Computed values

We ran r2SCAN+rVV10 on a Cl atom (bonded to B; one of 3 alike) of intact adsorbed BCl3 on amorphous Si3N4 with 4.3 F and 4.3 NH per nm² (coverage 0.86 per nm²) (remark: one small patch, and a learned potential made the glass; the surface is metastable, as it has a lower form) and found that its chlorine–boron bond length is 1.86 angstrom and its vertical position with respect to the top non-H surface atom prior to adsorption is 1.0 angstrom.

We ran r2SCAN+rVV10 on a Cl atom (in BCl2; bonded to B, and to Cu of the surface) of the adsorbed product of the step BCl3 → BCl2* + Cl* on clean (111) surface of copper (adsorption density 1.14 nm⁻²) (remark: the product may have lower forms) and found that its chlorine–boron bond length is 1.80 angstrom, its Cl–Cu bond length to the surface is 2.70 angstrom and its vertical position with respect to the top non-H surface atom prior to adsorption is 2.8 angstrom.

We ran r2SCAN+rVV10 on a Cl atom (bonded to B; one of 2 alike) of intact adsorbed BCl3 on fluorinated (001)-oriented m-HfO₂ slab with 7.6 bridge-bonded F atoms per nm² (adsorption density 0.95 nm⁻²) (remark: one of several forms of this termination; the surface is metastable, as it has a lower form; partly dissociated, with a bond stretched by over 18%) and found that its chlorine–boron bond length is 1.80 angstrom and its vertical position with respect to the top non-H surface atom prior to adsorption is 2.3 angstrom.